Calculated properties

Compound	Space group	Case	Theory	Result
Ag1 La4 Mg3	P4/mmm	-	optPBE-vdW	D(E) averaged from about 0.4 eV below to about 0.4 eV above E_F 1.080 states/eV per atom
Au3 In3 Pd2	P31m	Ag dopant on an Au site, substituted fraction x = 1/9	DFT-HSE06	D(E) averaged from about 0.4 eV below to about 0.4 eV above E_F 0.183 states/eV per atom
F6 Sc1 V1	Fm3̄m	neutral antisite Sc on the vanadium sublattice, supercell size: 32 atoms	DFT-PBEsol	D(E) averaged from about 0.4 eV below to about 0.4 eV above E_F 0.377 states/eV per atom; spin polarization near the Fermi level 100 %; net spin magnetic moment per cell 6 μ_B; maximum spin magnetic moment on a single atom 1.585 μ_B
As2 La2 O2 Pd1 Zn1	P4̄m2	Sn dopant on an As site, substituted fraction x = 1/8	optB88-vdW	D(E) averaged from about 0.4 eV below to about 0.4 eV above E_F 0.337 states/eV per atom
K1 O6 Ti3	P2₁/m	-	DFT (LDA)	D(E) averaged from about 0.4 eV below to about 0.4 eV above E_F 0.591 states/eV per atom; spin polarization near the Fermi level 10.09 %; maximum spin magnetic moment on a single atom 0.220 μ_B
CrNi7	P4/mmm	neutral Ni vacancy (site 2 of 3), 32-atom cell	DFT-PBEsol	D(E) averaged from about 0.4 eV below to about 0.4 eV above E_F 1.584 states/eV per atom; net spin magnetic moment per cell 0.293 μ_B; maximum spin magnetic moment on a single atom 1.217 μ_B
Mn1 Pt2 Zr1	I4/mmm	Al dopant on a Pt site, substituted fraction x = 1/16	DFT-PBEsol	D(E) averaged from about 0.4 eV below to about 0.4 eV above E_F 0.694 states/eV per atom; spin polarization near the Fermi level -43.50 %; net spin magnetic moment per cell 24.91 μ_B; maximum spin magnetic moment on a single atom 3.213 μ_B
Hf2 N5 Ti2 V1	R3̄m	-	AM05	D(E) averaged from about 0.4 eV below to about 0.4 eV above E_F 0.478 states/eV per atom
C1 Ge4 Si11	Pm	neutral vacant Si site (site 8 of 11), supercell size: 32 atoms	r2SCAN+D3(BJ)	D(E) averaged from about 0.4 eV below to about 0.4 eV above E_F 0.138 states/eV per atom
Au2Cu2Sn	I4mm	Cd substituting for Au (10-fold site), 1 in 10	r2SCAN+SOC	D(E) averaged from about 0.4 eV below to about 0.4 eV above E_F 0.283 states/eV per atom
Co6 Hf1 Si6 Zr2	I4/mmm	Ni dopant on a Co site (site 2 of 2), Ni doping level: 4.17%	DFT-r2SCAN	D(E) averaged from about 0.4 eV below to about 0.4 eV above E_F 0.503 states/eV per atom
Al3 Mo5	C2/c	Ti dopant on a Mo site (14-fold site), substituted fraction x = 1/20	DFT-PBEsol	D(E) averaged from about 0.4 eV below to about 0.4 eV above E_F 0.581 states/eV per atom
La3 Sc1 Zn4	P4/mmm	-	r2SCAN+D3(BJ)-ATM	D(E) averaged from about 0.4 eV below to about 0.4 eV above E_F 0.933 states/eV per atom
Cu1 Mg2 Y2	C2/c	-	DFT-r2SCAN	D(E) averaged from about 0.4 eV below to about 0.4 eV above E_F 0.802 states/eV per atom
Hf3 N8 Ti1 Zr4	P3m1	C dopant on a N site (site 2 of 8), C doping level: 4.17%	optB86b-vdW	D(E) averaged from about 0.4 eV below to about 0.4 eV above E_F 0.280 states/eV per atom
Ge7 Sn5	Cm	In dopant on a Sn site (site 2 of 5), substituted fraction x = 1/10	r2SCAN+SOC	D(E) averaged from about 0.4 eV below to about 0.4 eV above E_F 0.143 states/eV per atom
Cu1 Ni2 Ru1	Cm	Zn dopant on a Cu site, substituted fraction x = 1/9	DFT-PBEsol	D(E) averaged from about 0.4 eV below to about 0.4 eV above E_F 1.350 states/eV per atom; spin polarization near the Fermi level -14.36 %; maximum spin magnetic moment on a single atom 0.387 μ_B
Ag2 Al1 Cd1 Te4	C2	-	DFT (LDA)	D(E) averaged from about 0.4 eV below to about 0.4 eV above E_F 0.521 states/eV per atom
PdIn6	P4/mmm	neutral Pd-on-In antisite (site 3 of 3), 28-atom cell	DFT-HSE06	D(E) averaged from about 0.4 eV below to about 0.4 eV above E_F 0.363 states/eV per atom
Y2PtNiC	P4/mmm	neutral Pt vacancy, 30-atom cell	DFT-r2SCAN	D(E) averaged from about 0.4 eV below to about 0.4 eV above E_F 0.488 states/eV per atom
Mn3FeSi4	R3	neutral Si vacancy (next to 1 Fe, 6 Mn and 6 Si), 32-atom cell	DFT-PBEsol	D(E) averaged from about 0.4 eV below to about 0.4 eV above E_F 0.874 states/eV per atom; spin polarization near the Fermi level -21.89 %; net spin magnetic moment per cell 11.37 μ_B; maximum spin magnetic moment on a single atom 1.258 μ_B
Al2 Ca1 Cu2	I4/mmm	-	r2SCAN+D3(BJ)	D(E) averaged from about 0.4 eV below to about 0.4 eV above E_F 0.461 states/eV per atom
Pd6 Sn1 Te2	P6̄2m	I dopant on a Te site, substituted fraction x = 1/6	DFT-HSE06	D(E) averaged from about 0.4 eV below to about 0.4 eV above E_F 0.317 states/eV per atom
Co1 Cr2	I4/mmm	neutral vacant Co site, supercell size: 27 atoms	DFT (LDA)	D(E) averaged from about 0.4 eV below to about 0.4 eV above E_F 1.071 states/eV per atom